added Hf atom in a-Ti₄₂Si₈N₅₀, largest-void insertion with ionic relaxation, mean of the per-site values by PBEsol on r2SCAN geometries (remark: the same calculation in r2SCAN missed its lab check; a learned potential made the glass; some hops end in hardly any well; single hops understate the barrier to diffusion) => barrier of the easiest single hop 1.68 eV, solution energy at the easiest hop's saddle (against bulk Hf) -0.39 eV
2D ZrOI₂ (monolayer, NbOI₂ prototype), energy-minimized from a polar starting model by r2SCAN+rVV10 (remark: this method missed its lab check; it has no polar well) => polar displacement of the metals along the metal-oxygen chain axis 0.000 Å
monoclinic gallium oxide, pair made of Zn incorporated on the Ga sublattice and Sn incorporated on the Ga sublattice (Zn_Ga–Sn_Ga), ground-state configuration in each charge state by DD-r2SCAN (remark: the pair may not be bound; not checked against measurements) => relaxation volume (charge +2, Fermi level at the valence band top) 12.0 Å³, relaxation volume (charge +2, Fermi level at the conduction band bottom) 26.3 Å³
SiO₂(101) (α-cristobalite, OSiMe3: 2.4 nm⁻², OH: 2.4 nm⁻²), C atom (in a molecule with no bond to the surface; bonded to 3 H and N; one of 6 alike) of intact adsorbed HfCp(NMe2)3, adsorbed at an areal density of 0.61/nm² by PBEsol ΔSCF on r2SCAN+rVV10 geometries (remark: not checked against measurements; one of several forms of this termination) => core-level C 1s binding-energy shift (relative to C bonded to 3 H and N in gaseous HfCp(NMe2)3) -0.76 eV